We ran B3LYP-D4/C-PCM with 12 explicit outer waters on [HfF4(H2O)4](aq) (dodecahedral ligand environment, total spin 0) and found that its mean bond length from Hf to F is 2.048 Å, its mean bond length from Hf to water is 2.340 Å, its number of hydrogen bonds donated to the outer waters is 5 and its number of hydrogen bonds accepted from the outer waters is 6.